Relaxed structures from a DFT study of As on Ga's site at the perfect screw dislocation in GaAs (F-43m)

They can include metastable forms and reference structures, such as a clean host or a free molecule. Learned potentials proposed many of the starting structures, and made any amorphous part.

The defect in the dipole's cell (As289Ga287, charge -2), relaxed in r2SCAN:
576
Lattice="21.2493 -19.6576 2.0034 20.655 19.6576 -2.0062 0 0 16.0337" pbc="T T T"
Ga 30.107 10.234 -0.974
As 27.774 9.475 -0.758
Ga 13.838 6.902 -0.671
As 13.839 9.355 -0.741
As 25.469 6.175 -0.556
Ga 16.155 10.184 -0.594
Ga 23.128 10.256 -0.567
As 16.152 12.637 -0.558
Ga 25.432 13.553 -0.594
As 18.513 6.122 -0.497
Ga 20.826 6.961 -0.48
As 20.813 9.417 -0.526
As 23.117 12.714 -0.507
Ga 18.46 13.476 -0.473
Ga 18.543 3.67 -0.348
As 18.437 15.929 -0.324
Ga 20.734 16.782 -0.295
Ga 16.424 0.381 -0.036
Ga 23.253 0.431 -0.014
Ga 40.734 0.397 0.025
As 20.658 19.232 -0.024
Ga 5.791 0.485 0.116
As 25.702 -3.639 0.394
Ga 14.118 -2.952 0.387
As 5.689 2.926 0.388
Ga 35.99 3.607 0.42
Ga 28.031 -2.803 0.492
As 33.691 2.738 0.575
Ga 8.002 3.705 0.622
As 11.849 -3.88 0.696
As 8.009 6.171 0.735
As 30.397 -6.935 0.842
Ga 11.809 -6.296 0.774
Ga 31.302 6.948 0.899
As 10.333 9.417 0.985
As 31.293 9.409 0.978
As 9.458 -6.967 1.118
Ga 10.328 6.957 1.065
Ga 32.717 -6.149 1.17
As 32.7 -3.689 1.218
Ga 28.95 3.831 1.245
As 28.952 6.254 1.197
Ga 12.66 10.205 1.213
As 12.725 2.788 1.336
Ga 26.617 10.272 1.294
As 15.017 6.095 1.378
As 17.325 9.38 1.428
As 24.297 9.448 1.423
As 26.616 12.736 1.364
Ga 14.972 13.467 1.428
Ga 7.041 -2.768 1.529
Ga 15.03 3.637 1.528
As 21.993 6.15 1.532
Ga 17.334 6.925 1.481
Ga 24.308 6.989 1.455
Ga 19.638 10.216 1.477
As 19.626 12.671 1.526
Ga 21.934 13.512 1.521
As 4.742 -3.643 1.585
Ga 35.02 -2.919 1.569
As 26.688 2.878 1.599
As 10.709 -0.567 1.666
As 19.712 2.848 1.692
Ga 22.02 3.693 1.682
As 21.9 15.965 1.679
As 34.905 -0.485 1.937
Ga 12.941 0.372 1.923
As 17.495 -0.454 2.034
As 24.416 -0.384 2.025
Ga 2.279 0.437 2.007
Ga 19.791 0.399 1.987
Ga 37.214 0.358 2.006
As 6.961 -0.332 2.098
Ga 26.75 0.402 2.068
As 20.008 -16.809 2.296
Ga 22.307 -15.954 2.311
As 22.202 -3.686 2.296
Ga 17.567 -2.905 2.281
Ga 24.51 -2.828 2.348
As 30.195 0.632 2.316
As 22.283 -13.5 2.447
As 19.921 -6.986 2.445
As 15.264 -3.752 2.408
As 37.16 2.804 2.387
Ga 4.532 3.736 2.409
Ga 17.627 -12.743 2.493
Ga 24.593 -12.658 2.519
As 17.62 -10.284 2.544
As 24.59 -10.202 2.549
Ga 19.932 -9.442 2.495
Ga 15.276 -6.206 2.542
Ga 22.233 -6.139 2.451
As 15.316 -13.582 2.588
As 26.901 -6.899 2.608
As 29.227 -3.597 2.62
Ga 10.609 -2.915 2.617
Ga 26.902 -9.348 2.679
As 9.175 3.018 2.724
Ga 32.556 3.624 2.705
Ga 12.966 -9.479 2.759
As 12.966 -7.028 2.774
Ga 29.224 -6.054 2.779
As 32.491 6.094 2.828
Ga 30.112 10.231 3.039
Ga 9.076 0.613 3.072
As 30.225 2.933 3.104
As 11.522 6.117 3.138
As 33.905 -7.002 3.199
Ga 8.288 -6.105 3.189
Ga 31.546 -2.77 3.179
Ga 11.523 3.65 3.233
Ga 13.841 6.928 3.337
Ga 27.792 6.975 3.271
As 13.831 9.387 3.262
As 27.787 9.44 3.265
As 8.313 -3.632 3.364
Ga 16.151 10.199 3.412
Ga 23.122 10.248 3.442
As 16.141 12.653 3.445
Ga 25.426 13.544 3.407
As 18.504 6.111 3.509
As 25.47 6.171 3.45
Ga 20.819 6.952 3.525
As 20.808 9.409 3.48
As 23.113 12.705 3.498
Ga 18.451 13.487 3.535
As 36.202 -3.743 3.57
Ga 3.543 -2.835 3.648
As 16.216 2.811 3.592
Ga 25.505 3.711 3.585
Ga 38.503 -2.904 3.694
As 23.189 2.877 3.701
Ga 18.531 3.654 3.659
As 18.423 15.94 3.681
Ga 20.722 16.789 3.715
As 38.442 -0.455 3.961
As 3.389 -0.395 3.991
As 20.957 -0.428 4.009
Ga 33.748 0.289 4.05
Ga 16.259 0.371 3.976
Ga 23.245 0.422 3.985
Ga 40.731 0.397 4.01
As 20.642 19.238 3.993
As 13.93 -0.483 4.075
As 31.443 -0.489 4.067
As 28.005 -0.278 4.105
Ga 5.654 0.442 4.077
As 23.48 -16.771 4.291
Ga 18.811 -16.008 4.331
As 18.731 -3.729 4.299
Ga 21.034 -2.878 4.271
Ga 18.757 -6.183 4.444
As 25.693 -3.647 4.403
Ga 14.073 -2.928 4.394
As 5.71 2.911 4.396
As 18.796 -13.549 4.477
As 25.763 -13.468 4.53
Ga 21.106 -12.703 4.46
As 21.098 -10.247 4.501
Ga 23.412 -9.402 4.537
As 16.448 -7.023 4.531
As 23.401 -6.949 4.48
Ga 27.984 -2.698 4.494
Ga 35.958 3.603 4.464
Ga 14.152 -12.765 4.642
Ga 16.455 -9.478 4.567
Ga 25.714 -6.092 4.571
As 33.665 2.741 4.645
Ga 28.075 -12.638 4.7
As 14.146 -10.313 4.712
As 28.078 -10.186 4.706
As 11.74 -3.667 4.682
Ga 7.997 3.842 4.681
As 30.406 -6.93 4.843
Ga 11.755 -6.154 4.776
As 7.988 6.264 4.757
Ga 30.402 -9.384 4.932
Ga 31.279 6.887 4.903
As 10.337 9.431 4.989
As 31.28 9.362 4.98
As 9.449 -6.958 5.136
Ga 10.333 6.974 5.069
Ga 32.742 -6.174 5.174
As 32.739 -3.749 5.208
As 28.977 6.027 5.186
Ga 12.661 10.218 5.234
Ga 28.956 3.499 5.323
Ga 26.608 10.272 5.29
As 12.719 2.738 5.373
As 15.011 6.077 5.38
As 17.322 9.376 5.429
As 24.293 9.439 5.428
As 26.6 12.728 5.37
Ga 14.974 13.465 5.446
Ga 7.058 -2.811 5.502
Ga 15.027 3.612 5.542
As 21.987 6.147 5.538
Ga 17.328 6.918 5.487
Ga 24.302 6.978 5.461
Ga 19.637 10.216 5.482
As 19.629 12.673 5.527
Ga 21.939 13.517 5.525
As 4.746 -3.659 5.584
Ga 35.029 -2.918 5.584
As 26.605 2.837 5.604
Ga 9.039 0.56 5.676
As 19.709 2.846 5.696
Ga 22.019 3.691 5.682
As 21.911 15.974 5.678
Ga 26.631 0.364 5.941
As 17.492 -0.465 5.978
As 35.037 -0.487 5.976
As 6.832 -0.389 6.027
Ga 2.277 0.439 6.049
Ga 19.777 0.395 5.959
Ga 37.296 0.352 6.015
As 24.331 -0.411 6.056
Ga 12.845 0.331 6.137
As 20 -16.812 6.299
Ga 22.301 -15.962 6.313
As 22.188 -3.7 6.314
Ga 17.554 -2.914 6.275
Ga 24.494 -2.849 6.348
As 15.253 -3.767 6.389
As 37.181 2.798 6.397
Ga 4.528 3.733 6.39
As 22.285 -13.505 6.453
Ga 17.617 -12.747 6.507
Ga 24.595 -12.658 6.528
Ga 19.926 -9.447 6.507
As 19.913 -6.993 6.461
Ga 15.268 -6.223 6.537
Ga 22.225 -6.15 6.462
As 15.308 -13.587 6.614
As 17.615 -10.288 6.559
As 24.59 -10.204 6.556
As 26.907 -6.914 6.61
As 29.247 -3.615 6.601
Ga 12.95 -9.502 6.734
Ga 26.909 -9.367 6.682
As 12.951 -7.042 6.722
As 9.17 2.875 6.655
Ga 29.23 -6.063 6.782
Ga 10.605 -3.016 6.828
Ga 32.421 3.582 6.788
As 32.457 6.066 6.853
Ga 30.103 10.212 7.034
As 10.691 -0.59 7.086
As 31.698 -0.476 7.088
As 11.507 6.111 7.138
As 33.904 -6.988 7.231
Ga 8.266 -6.115 7.206
Ga 31.582 -2.872 7.176
Ga 11.479 3.649 7.206
Ga 27.792 6.95 7.204
As 27.782 9.417 7.235
As 30.122 2.779 7.338
Ga 13.838 6.904 7.338
As 13.838 9.358 7.259
As 8.269 -3.656 7.401
Ga 16.154 10.184 7.419
Ga 23.125 10.255 7.445
As 16.152 12.637 7.45
Ga 25.429 13.556 7.415
As 18.51 6.121 7.516
As 25.468 6.158 7.451
Ga 20.823 6.96 7.532
As 20.81 9.416 7.486
As 23.115 12.714 7.506
Ga 18.46 13.477 7.541
As 36.207 -3.745 7.588
Ga 3.558 -2.825 7.647
As 16.239 2.815 7.607
Ga 25.491 3.698 7.609
Ga 38.504 -2.905 7.714
As 23.171 2.877 7.713
Ga 18.54 3.668 7.666
As 18.44 15.93 7.685
Ga 20.737 16.784 7.719
As 38.446 -0.458 8
As 3.488 -0.381 8.003
As 20.888 -0.429 8.025
As 27.779 -0.401 8.036
Ga 33.756 0.268 8.048
Ga 16.422 0.378 7.977
Ga 23.175 0.426 7.999
Ga 40.724 0.398 8.033
As 20.661 19.233 7.982
As 14.18 -0.506 8.06
Ga 5.789 0.485 8.13
As 23.474 -16.767 8.3
Ga 18.82 -16.001 8.341
As 18.709 -3.728 8.307
Ga 21.012 -2.878 8.278
As 25.689 -3.664 8.411
Ga 14.115 -2.957 8.402
As 5.688 2.925 8.402
As 18.803 -13.545 8.484
As 25.765 -13.469 8.541
Ga 21.111 -12.701 8.465
As 21.103 -10.247 8.508
Ga 23.416 -9.404 8.545
As 16.429 -7.022 8.542
As 23.404 -6.953 8.488
Ga 18.74 -6.183 8.453
Ga 28.008 -2.811 8.496
Ga 30.02 0.46 8.482
Ga 35.969 3.606 8.458
Ga 16.436 -9.481 8.576
Ga 25.72 -6.109 8.573
Ga 8.002 3.703 8.638
Ga 14.119 -12.767 8.656
Ga 28.071 -12.621 8.744
As 14.117 -10.298 8.722
As 28.077 -10.175 8.731
As 11.846 -3.888 8.711
As 33.678 2.733 8.65
Ga 11.804 -6.305 8.789
As 8.009 6.167 8.751
Ga 30.41 -9.391 8.947
As 30.411 -6.934 8.853
Ga 31.286 6.939 8.911
As 10.337 9.407 8.999
As 31.288 9.402 8.993
As 9.455 -6.984 9.131
Ga 10.329 6.949 9.081
Ga 32.732 -6.15 9.209
As 28.94 6.235 9.214
Ga 12.671 10.174 9.229
As 32.729 -3.694 9.265
Ga 28.957 3.805 9.274
Ga 26.618 10.265 9.279
As 12.726 2.787 9.352
As 15.017 6.093 9.39
As 17.325 9.377 9.441
As 24.297 9.446 9.431
As 26.616 12.731 9.364
Ga 14.988 13.443 9.45
Ga 7.039 -2.768 9.543
Ga 15.031 3.636 9.543
As 21.99 6.152 9.545
Ga 17.334 6.922 9.496
Ga 24.307 6.988 9.459
Ga 19.639 10.215 9.492
As 19.627 12.669 9.54
Ga 21.935 13.511 9.536
As 4.739 -3.641 9.597
Ga 35.043 -2.934 9.607
As 26.664 2.888 9.61
As 10.71 -0.569 9.681
As 19.704 2.848 9.71
Ga 22.01 3.695 9.694
As 21.902 15.965 9.693
Ga 12.943 0.371 9.939
As 35 -0.492 9.994
As 24.329 -0.399 10.036
Ga 2.281 0.438 10.019
Ga 19.766 0.4 10.014
Ga 26.612 0.413 9.973
Ga 37.281 0.37 10.042
As 17.478 -0.456 10.057
As 6.959 -0.332 10.112
As 20.008 -16.808 10.309
Ga 22.307 -15.953 10.325
As 22.19 -3.694 10.315
Ga 17.56 -2.908 10.3
As 15.26 -3.755 10.426
Ga 24.496 -2.84 10.351
As 37.185 2.815 10.403
Ga 4.534 3.735 10.425
As 22.284 -13.499 10.463
Ga 17.622 -12.745 10.511
Ga 24.594 -12.658 10.535
Ga 19.929 -9.445 10.511
As 19.917 -6.989 10.463
Ga 22.228 -6.145 10.466
As 15.312 -13.584 10.611
As 17.617 -10.286 10.562
As 24.593 -10.201 10.565
As 26.911 -6.9 10.623
Ga 15.271 -6.209 10.559
As 29.267 -3.62 10.626
Ga 10.608 -2.916 10.631
Ga 26.907 -9.352 10.697
As 9.175 3.015 10.74
Ga 32.488 3.647 10.747
Ga 12.96 -9.484 10.775
As 12.962 -7.032 10.791
Ga 29.244 -6.081 10.797
As 32.477 6.113 10.853
Ga 29.986 0.629 10.974
Ga 30.112 10.247 11.047
Ga 9.075 0.61 11.087
As 33.929 -7.041 11.214
Ga 8.287 -6.107 11.198
As 11.523 6.112 11.156
Ga 31.594 -2.908 11.289
As 30.133 3.04 11.256
Ga 11.523 3.646 11.251
Ga 27.77 7.032 11.253
As 13.838 9.369 11.282
As 27.777 9.481 11.266
As 8.312 -3.634 11.376
Ga 13.845 6.915 11.355
Ga 16.157 10.186 11.432
Ga 25.428 13.541 11.415
As 18.505 6.113 11.527
As 25.466 6.184 11.461
Ga 20.82 6.954 11.541
As 20.81 9.41 11.496
Ga 23.125 10.247 11.455
As 16.152 12.638 11.467
As 23.115 12.704 11.513
As 36.235 -3.766 11.59
As 16.216 2.813 11.612
Ga 25.488 3.724 11.587
Ga 18.461 13.479 11.555
Ga 38.529 -2.911 11.714
Ga 3.545 -2.835 11.662
As 23.179 2.886 11.717
Ga 18.53 3.657 11.68
As 18.436 15.932 11.703
Ga 20.733 16.787 11.735
As 38.493 -0.46 11.985
As 3.389 -0.395 12.006
As 20.946 -0.424 12.033
As 27.897 -0.323 11.98
Ga 16.255 0.374 12.001
Ga 23.225 0.435 12.013
Ga 40.77 0.399 12.031
As 20.657 19.236 12.019
As 13.928 -0.48 12.095
Ga 33.925 0.346 12.074
Ga 5.654 0.441 12.091
As 31.688 -0.591 12.221
As 23.483 -16.77 12.304
Ga 18.831 -15.997 12.348
As 18.73 -3.727 12.317
Ga 21.032 -2.874 12.29
As 25.698 -3.632 12.415
Ga 14.073 -2.925 12.411
As 5.71 2.91 12.413
As 18.805 -13.54 12.492
As 25.762 -13.47 12.546
Ga 21.114 -12.695 12.476
As 21.105 -10.238 12.517
As 16.448 -7.02 12.548
As 23.411 -6.938 12.495
Ga 18.757 -6.18 12.461
Ga 28.012 -2.761 12.479
Ga 35.995 3.626 12.469
Ga 16.455 -9.475 12.583
Ga 23.42 -9.394 12.553
Ga 25.729 -6.089 12.583
As 33.694 2.777 12.641
Ga 14.146 -12.761 12.658
Ga 28.075 -12.645 12.717
As 14.144 -10.307 12.73
As 28.077 -10.194 12.724
As 11.74 -3.661 12.698
Ga 7.996 3.838 12.698
Ga 11.755 -6.147 12.79
As 7.987 6.259 12.775
As 30.414 -6.96 12.865
Ga 31.286 6.951 12.914
Ga 30.405 -9.41 12.951
As 10.337 9.42 13.012
As 31.288 9.411 12.998
As 9.448 -6.946 13.149
Ga 10.333 6.965 13.088
Ga 32.768 -6.279 13.202
As 32.802 -3.865 13.25
As 28.943 6.232 13.223
Ga 28.926 3.788 13.275
Ga 12.669 10.184 13.26
Ga 26.603 10.288 13.306
As 12.719 2.739 13.392
As 15.013 6.076 13.403
As 24.293 9.444 13.446
As 26.599 12.74 13.387
Ga 7.059 -2.811 13.517
Ga 17.331 6.916 13.508
Ga 24.304 6.984 13.478
As 17.326 9.373 13.451
Ga 19.641 10.214 13.501
As 19.634 12.67 13.548
Ga 14.982 13.447 13.466
Ga 21.945 13.515 13.544
As 4.747 -3.661 13.596
Ga 35.074 -2.954 13.601
As 26.642 2.926 13.609
Ga 15.028 3.613 13.564
As 21.989 6.152 13.557
Ga 9.038 0.559 13.693
As 19.714 2.85 13.717
Ga 22.023 3.696 13.705
As 21.915 15.971 13.699
Ga 26.71 0.475 13.937
As 17.498 -0.458 14.002
As 35.131 -0.509 13.984
As 6.831 -0.389 14.043
As 24.41 -0.377 14.036
Ga 19.786 0.4 13.99
Ga 37.375 0.362 14.038
Ga 2.288 0.438 14.071
Ga 12.844 0.333 14.156
As 20.018 -16.809 14.314
Ga 22.314 -15.958 14.329
As 22.208 -3.679 14.328
Ga 17.559 -2.906 14.294
As 15.258 -3.757 14.406
Ga 24.517 -2.822 14.369
As 37.207 2.804 14.401
Ga 4.531 3.733 14.408
As 22.29 -13.502 14.47
Ga 17.631 -12.734 14.521
Ga 24.599 -12.657 14.545
Ga 19.936 -9.435 14.523
As 19.925 -6.979 14.476
Ga 22.238 -6.133 14.478
As 15.321 -13.568 14.626
As 17.624 -10.276 14.575
As 24.59 -10.203 14.573
As 26.901 -6.919 14.627
Ga 15.275 -6.211 14.554
As 29.221 -3.645 14.609
Ga 12.961 -9.476 14.749
Ga 26.908 -9.374 14.699
As 12.957 -7.022 14.738
As 9.169 2.874 14.673
Ga 29.227 -6.1 14.798
Ga 10.606 -3.013 14.845
As 31.701 -0.571 14.815
Ga 32.477 3.654 14.756
As 32.473 6.119 14.854
Ga 31.564 -2.998 15.136
As 10.691 -0.587 15.105
Ga 8.267 -6.109 15.223
As 30.115 3.017 15.223
Ga 11.478 3.648 15.226
As 11.506 6.11 15.159
As 33.918 -7.03 15.265
Ga 27.768 7.031 15.26
As 8.27 -3.651 15.418
As 36.219 -3.762 15.616
As 16.241 2.818 15.627
Ga 25.504 3.713 15.639
Ga 38.514 -2.912 15.732
Ga 3.562 -2.83 15.666
As 23.189 2.883 15.732
Ga 33.785 0.308 15.934
Ga 29.988 0.693 15.895
As 38.46 -0.465 16.035
As 3.492 -0.385 16.026
As 20.944 -0.416 16.036
As 27.793 -0.37 16.018
As 14.182 -0.502 16.079
As 23.477 -16.768 16.32
As 18.722 -3.717 16.322
Ga 21.028 -2.866 16.296
Ga 18.843 -15.993 16.354
As 18.812 -13.538 16.499
Ga 21.119 -12.694 16.482
As 21.109 -10.239 16.525
As 23.412 -6.94 16.504
Ga 18.751 -6.172 16.469
As 25.765 -13.469 16.558
Ga 16.448 -9.468 16.592
Ga 23.421 -9.394 16.563
As 16.439 -7.01 16.557
Ga 25.728 -6.093 16.593
Ga 14.141 -12.74 16.667
As 14.128 -10.277 16.736
As 28.074 -10.176 16.749
Ga 28.071 -12.623 16.761
Ga 30.406 -9.393 16.964
